PBEsol predicts that Si: the Si(001) surface with 1 As, 1 P and 3 H added, structure 931434 has a relative energy (starting structure = 0) of -2.71 eV.